Relaxed structures from a DFT study of Ar on W's site at the ⟨100⟩ edge dislocation in W (Im-3m)

They can include metastable forms and reference structures, such as a clean host or a free molecule. Learned potentials proposed many of the starting structures, and made any amorphous part.

The defect in the dipole's cell (ArW587), relaxed in PBEsol with the first 376 atoms held:
588
Lattice="33.445 0 0 0.0809 31.2054 2.2307 0 0 8.9226" pbc="T T T"
W 2.45 0.112 2.232
W 5.795 0.27 2.232
W 12.425 0.322 2.232
W 9.115 0.389 2.233
W 30.802 2.045 2.232
W 0.664 2.185 2.232
W 3.999 2.333 2.232
W 14.274 2.309 2.232
W 7.396 2.539 2.232
W 10.779 2.627 2.232
W 19.402 4.161 2.232
W 29.096 4.163 2.231
W 16.137 4.323 2.232
W 32.348 4.284 2.231
W 2.171 4.414 2.232
W 12.809 4.541 2.233
W 5.481 4.56 2.232
W 8.957 4.834 2.232
W 21.084 6.326 2.231
W 24.266 6.288 2.231
W 27.449 6.329 2.231
W 17.896 6.437 2.232
W 30.641 6.422 2.231
W 0.392 6.541 2.232
W 14.69 6.59 2.232
W 3.595 6.667 2.232
W 11.393 6.681 2.233
W 6.807 6.814 2.232
W 22.718 8.534 2.231
W 25.854 8.534 2.232
W 19.59 8.608 2.232
W 28.993 8.598 2.231
W 16.487 8.743 2.232
W 32.126 8.707 2.232
W 1.792 8.837 2.232
W 13.454 8.913 2.232
W 4.85 8.987 2.232
W 7.802 9.185 2.233
W 10.563 9.183 2.232
W 21.205 10.814 2.231
W 24.3 10.77 2.231
W 27.401 10.803 2.231
W 18.135 10.932 2.232
W 30.495 10.9 2.231
W 0.12 11.032 2.232
W 15.109 11.109 2.232
W 3.159 11.185 2.232
W 12.132 11.34 2.232
W 6.156 11.366 2.233
W 9.147 11.52 2.232
W 22.769 13.034 2.231
W 25.846 13.027 2.231
W 19.71 13.134 2.232
W 28.918 13.105 2.231
W 31.969 13.237 2.232
W 16.683 13.304 2.232
W 1.557 13.392 2.232
W 13.679 13.516 2.232
W 4.576 13.559 2.232
W 7.603 13.698 2.233
W 10.657 13.694 2.232
W 30.408 15.446 2.232
W 33.437 15.603 2.232
W 15.21 15.702 2.232
W 3.022 15.76 2.233
W 6.063 15.893 2.233
W 9.124 15.944 2.233
W 12.184 15.875 2.233
W 1.46 17.969 2.232
W 4.512 18.101 2.233
W 13.72 18.072 2.232
W 7.584 18.179 2.233
W 10.661 18.172 2.233
W 2.935 20.306 2.233
W 6.028 20.403 2.233
W 9.13 20.437 2.233
W 12.224 20.392 2.233
W 4.436 22.608 2.233
W 7.576 22.673 2.232
W 10.712 22.672 2.233
W 2.789 24.784 2.233
W 5.981 24.877 2.233
W 9.164 24.918 2.233
W 12.345 24.88 2.233
W 4.334 27.044 2.233
W 7.571 27.131 2.233
W 10.794 27.138 2.233
W 2.628 29.161 2.232
W 5.926 29.295 2.233
W 12.462 29.318 2.232
W 9.198 29.371 2.233
W 0.782 0.036 4.463
W 4.119 0.189 4.463
W 14.101 0.205 4.463
W 7.46 0.346 4.463
W 10.766 0.388 4.463
W 32.454 2.115 4.462
W 15.971 2.182 4.463
W 2.324 2.257 4.463
W 5.684 2.424 4.463
W 12.457 2.529 4.462
W 9.075 2.605 4.463
W 21.022 4.102 4.462
W 27.475 4.113 4.462
W 17.77 4.238 4.462
W 30.719 4.221 4.462
W 0.532 4.348 4.462
W 14.488 4.428 4.463
W 3.808 4.481 4.462
W 7.179 4.674 4.463
W 10.594 4.912 4.462
W 22.674 6.297 4.462
W 25.855 6.3 4.462
W 19.489 6.374 4.462
W 29.042 6.37 4.462
W 16.29 6.512 4.463
W 32.237 6.48 4.462
W 1.988 6.603 4.462
W 5.187 6.731 4.463
W 13.061 6.655 4.463
W 8.479 6.904 4.462
W 24.284 8.525 4.462
W 21.151 8.563 4.462
W 27.423 8.559 4.462
W 30.56 8.65 4.462
W 18.032 8.67 4.462
W 0.24 8.77 4.463
W 14.951 8.826 4.463
W 3.329 8.908 4.463
W 11.968 9.009 4.462
W 6.335 9.067 4.464
W 9.197 9.36 4.463
W 22.75 10.782 4.462
W 25.85 10.777 4.462
W 28.95 10.845 4.462
W 19.666 10.865 4.462
W 16.614 11.014 4.463
W 32.033 10.962 4.462
W 1.644 11.107 4.463
W 13.614 11.212 4.463
W 4.661 11.273 4.463
W 7.637 11.475 4.463
W 10.658 11.481 4.463
W 24.307 13.019 4.462
W 21.236 13.073 4.462
W 27.384 13.057 4.462
W 18.192 13.211 4.462
W 30.446 13.166 4.462
W 0.043 13.313 4.463
W 15.179 13.408 4.463
W 3.068 13.475 4.463
W 6.085 13.639 4.463
W 12.176 13.619 4.463
W 9.13 13.722 4.463
W 31.923 15.524 4.463
W 16.715 15.603 4.463
W 1.507 15.683 4.463
W 4.54 15.831 4.463
W 13.7 15.797 4.463
W 7.59 15.933 4.464
W 10.656 15.926 4.463
W 33.387 17.894 4.463
W 2.984 18.04 4.463
W 15.238 17.995 4.463
W 12.194 18.133 4.463
W 6.046 18.15 4.464
W 9.123 18.187 4.464
W 1.396 20.244 4.463
W 13.764 20.341 4.463
W 4.48 20.361 4.463
W 7.579 20.429 4.463
W 10.68 20.424 4.464
W 2.869 22.557 4.463
W 6.007 22.647 4.463
W 12.279 22.643 4.463
W 9.146 22.681 4.463
W 4.387 24.836 4.464
W 7.574 24.906 4.463
W 10.756 24.91 4.463
W 2.711 26.986 4.463
W 5.955 27.093 4.463
W 9.185 27.148 4.463
W 12.408 27.104 4.463
W 0.975 29.091 4.463
W 4.28 29.231 4.463
W 14.113 29.237 4.463
W 7.566 29.345 4.463
W 10.829 29.363 4.463
W 2.45 0.112 6.693
W 5.795 0.27 6.694
W 12.425 0.322 6.694
W 9.115 0.389 6.694
W 30.802 2.045 6.693
W 0.664 2.185 6.693
W 3.999 2.333 6.693
W 14.274 2.309 6.694
W 7.396 2.539 6.694
W 10.779 2.627 6.694
W 19.402 4.161 6.693
W 29.096 4.163 6.693
W 16.137 4.323 6.693
W 32.348 4.284 6.693
W 2.171 4.414 6.693
W 12.809 4.541 6.694
W 5.481 4.56 6.694
W 8.957 4.834 6.694
W 21.084 6.326 6.693
W 24.266 6.288 6.693
W 27.449 6.329 6.693
W 17.896 6.437 6.693
W 30.641 6.422 6.693
W 0.392 6.541 6.693
W 14.69 6.59 6.693
W 3.595 6.667 6.693
W 11.393 6.681 6.694
W 6.807 6.814 6.693
W 22.718 8.534 6.693
W 25.854 8.534 6.693
W 19.59 8.608 6.693
W 28.993 8.598 6.693
W 16.487 8.743 6.693
W 32.126 8.707 6.693
W 1.792 8.837 6.693
W 13.454 8.913 6.693
W 4.85 8.987 6.694
W 7.802 9.185 6.694
W 10.563 9.183 6.694
W 21.205 10.814 6.693
W 24.3 10.77 6.692
W 27.401 10.803 6.693
W 18.135 10.932 6.693
W 30.495 10.9 6.693
W 0.12 11.032 6.693
W 15.109 11.109 6.693
W 3.159 11.185 6.693
W 12.132 11.34 6.693
W 6.156 11.366 6.694
W 9.147 11.52 6.694
W 22.769 13.034 6.693
W 25.846 13.027 6.693
W 19.71 13.134 6.693
W 28.918 13.105 6.693
W 31.969 13.237 6.693
W 16.683 13.304 6.693
W 1.557 13.392 6.693
W 13.679 13.516 6.694
W 4.576 13.559 6.694
W 7.603 13.698 6.694
W 10.657 13.694 6.694
W 30.408 15.446 6.693
W 33.437 15.603 6.694
W 15.21 15.702 6.693
W 3.022 15.76 6.694
W 6.063 15.893 6.694
W 9.124 15.944 6.694
W 12.184 15.875 6.694
W 1.46 17.969 6.694
W 4.512 18.101 6.694
W 13.72 18.072 6.694
W 7.584 18.179 6.694
W 10.661 18.172 6.694
W 2.935 20.306 6.694
W 6.028 20.403 6.694
W 9.13 20.437 6.694
W 12.224 20.392 6.694
W 4.436 22.608 6.694
W 7.576 22.673 6.694
W 10.712 22.672 6.694
W 2.789 24.784 6.694
W 5.981 24.877 6.694
W 9.164 24.918 6.694
W 12.345 24.88 6.694
W 4.334 27.044 6.694
W 7.571 27.131 6.694
W 10.794 27.138 6.694
W 2.628 29.161 6.694
W 5.926 29.295 6.694
W 12.462 29.318 6.694
W 9.198 29.371 6.694
W 0.782 0.036 8.924
W 4.119 0.189 8.924
W 14.101 0.205 8.925
W 7.46 0.346 8.925
W 10.766 0.388 8.925
W 32.454 2.115 8.924
W 15.971 2.182 8.924
W 2.324 2.257 8.924
W 5.684 2.424 8.925
W 12.457 2.529 8.924
W 9.075 2.605 8.925
W 21.022 4.102 8.924
W 27.475 4.113 8.924
W 17.77 4.238 8.924
W 30.719 4.221 8.924
W 0.532 4.348 8.924
W 14.488 4.428 8.925
W 3.808 4.481 8.924
W 7.179 4.674 8.924
W 10.594 4.912 8.924
W 22.674 6.297 8.924
W 25.855 6.3 8.924
W 19.489 6.374 8.924
W 29.042 6.37 8.923
W 16.29 6.512 8.924
W 32.237 6.48 8.924
W 1.988 6.603 8.924
W 5.187 6.731 8.925
W 13.061 6.655 8.925
W 8.479 6.904 8.924
W 24.284 8.525 8.924
W 21.151 8.563 8.924
W 27.423 8.559 8.924
W 30.56 8.65 8.924
W 18.032 8.67 8.924
W 0.24 8.77 8.924
W 14.951 8.826 8.924
W 3.329 8.908 8.924
W 11.968 9.009 8.924
W 6.335 9.067 8.925
W 9.196 9.36 8.925
W 22.75 10.782 8.924
W 25.85 10.777 8.924
W 28.95 10.845 8.924
W 19.666 10.865 8.924
W 16.614 11.014 8.925
W 32.033 10.962 8.924
W 1.644 11.107 8.925
W 13.614 11.212 8.924
W 4.661 11.273 8.925
W 7.637 11.475 8.925
W 10.658 11.481 8.925
W 24.307 13.019 8.924
W 21.236 13.073 8.924
W 27.384 13.057 8.924
W 18.192 13.211 8.924
W 30.446 13.166 8.924
W 0.043 13.313 8.925
W 15.179 13.408 8.924
W 3.068 13.475 8.924
W 6.085 13.639 8.925
W 12.176 13.619 8.925
W 9.13 13.722 8.925
W 31.923 15.524 8.924
W 16.715 15.603 8.924
W 1.507 15.683 8.924
W 4.54 15.831 8.924
W 13.7 15.797 8.924
W 7.59 15.933 8.924
W 10.656 15.926 8.924
W 33.387 17.894 8.923
W 2.984 18.04 8.924
W 15.238 17.995 8.924
W 12.194 18.133 8.924
W 6.046 18.15 8.924
W 9.123 18.187 8.924
W 1.396 20.244 8.924
W 13.764 20.341 8.924
W 4.48 20.361 8.924
W 7.579 20.429 8.924
W 10.68 20.424 8.924
W 2.869 22.557 8.924
W 6.007 22.647 8.924
W 12.279 22.643 8.924
W 9.146 22.681 8.924
W 4.387 24.836 8.924
W 7.574 24.906 8.924
W 10.756 24.91 8.924
W 2.711 26.986 8.924
W 5.955 27.093 8.924
W 9.185 27.148 8.924
W 12.408 27.104 8.924
W 0.975 29.091 8.924
W 4.28 29.231 8.924
W 14.113 29.237 8.924
W 7.566 29.345 8.924
W 10.829 29.363 8.924
W 15.815 0.066 2.232
W 24.239 1.832 2.231
W 20.969 1.906 2.232
W 27.503 1.899 2.232
W 17.649 2.078 2.232
W 22.641 4.07 2.232
W 25.863 4.072 2.231
W 21.251 15.333 2.232
W 24.308 15.266 2.231
W 27.367 15.315 2.231
W 18.222 15.502 2.232
W 22.78 17.522 2.231
W 25.83 17.516 2.231
W 28.856 17.645 2.232
W 19.755 17.685 2.232
W 31.875 17.811 2.232
W 16.748 17.898 2.232
W 24.299 19.705 2.232
W 27.286 19.84 2.232
W 21.303 19.852 2.227
W 30.281 20.013 2.231
W 18.319 20.086 2.231
W 33.314 20.172 2.232
W 15.292 20.27 2.232
W 22.875 21.987 2.234
W 28.614 22.213 2.23
W 19.964 22.27 2.231
W 31.656 22.362 2.233
W 1.311 22.498 2.233
W 16.93 22.454 2.232
W 13.835 22.597 2.233
W 29.882 24.53 2.23
W 18.705 24.606 2.229
W 33.054 24.664 2.234
W 15.525 24.769 2.233
W 28.008 26.629 2.233
W 20.612 26.651 2.238
W 31.28 26.791 2.231
W 1.089 26.924 2.232
W 17.289 26.882 2.232
W 14.025 27.046 2.232
W 25.972 28.601 2.24
W 22.572 28.655 2.245
W 19.148 28.911 2.231
W 29.437 28.865 2.227
W 32.766 29.024 2.231
W 15.771 29.139 2.232
W 24.306 30.804 2.228
W 20.979 30.932 2.227
W 27.615 30.902 2.225
W 30.975 31.096 2.231
W 17.595 31.152 2.232
W 25.682 22.025 2.259
W 21.911 24.406 2.289
W 26.698 24.42 2.292
W 23.992 26.369 2.339
W 25.867 1.847 4.463
W 22.607 1.853 4.464
W 19.312 1.984 4.462
W 29.143 1.967 4.462
W 24.25 4.058 4.462
W 22.776 15.284 4.462
W 25.84 15.275 4.462
W 19.733 15.408 4.462
W 28.889 15.374 4.462
W 24.304 17.492 4.462
W 21.26 17.588 4.462
W 27.346 17.569 4.462
W 30.364 17.726 4.462
W 18.252 17.791 4.462
W 22.793 19.736 4.462
W 25.797 19.745 4.462
W 28.781 19.923 4.462
W 19.815 19.973 4.463
W 31.792 20.095 4.462
W 16.812 20.184 4.462
W 24.246 21.917 4.463
W 21.448 22.137 4.462
W 27.119 22.119 4.462
W 30.118 22.289 4.462
W 18.461 22.36 4.462
W 33.198 22.433 4.463
W 15.39 22.533 4.463
W 20.321 24.496 4.462
W 24.876 24.455 4.466
W 28.248 24.458 4.462
W 31.453 24.598 4.463
W 1.196 24.726 4.463
W 17.128 24.689 4.463
W 13.936 24.833 4.463
W 22.389 26.463 4.463
W 26.311 26.569 4.463
W 29.644 26.721 4.462
W 18.956 26.779 4.462
W 32.905 26.86 4.463
W 15.659 26.969 4.463
W 24.305 28.589 4.463
W 20.869 28.777 4.462
W 27.766 28.776 4.462
W 17.458 29.03 4.463
W 31.112 28.952 4.462
W 25.963 30.836 4.462
W 22.65 30.853 4.462
W 19.297 31.038 4.462
W 29.306 31.011 4.462
W 32.646 31.172 4.463
W 21.911 24.406 6.634
W 26.698 24.421 6.634
W 23.99 26.37 6.585
W 15.814 0.065 6.694
W 24.239 1.831 6.693
W 20.97 1.908 6.693
W 27.502 1.897 6.693
W 17.649 2.077 6.693
W 22.641 4.07 6.693
W 25.862 4.071 6.693
W 21.251 15.333 6.693
W 24.308 15.266 6.693
W 27.367 15.315 6.693
W 18.222 15.502 6.694
W 22.78 17.522 6.694
W 25.83 17.516 6.693
W 28.856 17.645 6.693
W 19.754 17.685 6.693
W 31.874 17.811 6.693
W 16.748 17.898 6.693
W 24.299 19.705 6.693
W 27.286 19.84 6.692
W 21.303 19.852 6.698
W 30.281 20.014 6.694
W 18.319 20.086 6.694
W 33.314 20.172 6.693
W 15.292 20.27 6.693
W 22.875 21.987 6.692
W 25.681 22.026 6.666
W 28.614 22.214 6.695
W 19.964 22.269 6.694
W 31.656 22.362 6.693
W 1.311 22.498 6.693
W 16.93 22.454 6.694
W 13.835 22.597 6.693
W 29.883 24.531 6.696
W 18.705 24.606 6.697
W 33.054 24.664 6.691
W 15.525 24.768 6.693
W 28.009 26.629 6.691
W 20.611 26.651 6.686
W 31.28 26.792 6.694
W 1.089 26.924 6.693
W 17.289 26.882 6.693
W 14.025 27.046 6.694
W 25.971 28.602 6.683
W 22.572 28.655 6.68
W 19.148 28.911 6.694
W 29.437 28.866 6.698
W 32.766 29.024 6.694
W 15.77 29.139 6.693
W 24.306 30.804 6.696
W 20.979 30.933 6.698
W 27.615 30.902 6.7
W 30.975 31.096 6.694
W 17.595 31.152 6.693
W 25.867 1.847 8.922
W 22.607 1.853 8.922
W 19.312 1.984 8.924
W 29.143 1.967 8.924
W 24.25 4.058 8.923
W 22.776 15.285 8.924
W 25.841 15.276 8.923
W 19.733 15.41 8.924
W 28.89 15.375 8.924
W 24.305 17.499 8.924
W 21.264 17.591 8.923
W 27.346 17.57 8.923
W 30.364 17.729 8.924
W 18.252 17.794 8.924
W 22.8 19.76 8.924
W 25.795 19.759 8.924
W 28.776 19.932 8.923
W 19.819 19.98 8.924
W 31.792 20.095 8.924
W 16.813 20.185 8.924
W 24.297 21.929 8.924
W 27.119 22.141 8.923
W 21.468 22.163 8.924
W 30.126 22.289 8.924
W 18.466 22.365 8.924
W 33.201 22.434 8.924
W 15.39 22.534 8.924
Ar 24.374 24.435 8.925
W 20.323 24.501 8.924
W 28.291 24.455 8.924
W 31.464 24.596 8.924
W 1.199 24.726 8.924
W 17.126 24.691 8.924
W 13.936 24.833 8.924
W 22.285 26.507 8.924
W 26.356 26.46 8.924
W 29.654 26.713 8.924
W 18.949 26.776 8.924
W 32.908 26.858 8.924
W 15.658 26.969 8.924
W 24.312 28.512 8.924
W 27.713 28.728 8.923
W 20.883 28.763 8.923
W 17.458 29.031 8.924
W 31.108 28.953 8.924
W 22.659 30.84 8.923
W 25.953 30.82 8.924
W 19.293 31.04 8.924
W 29.297 31.003 8.924
W 32.645 31.17 8.924
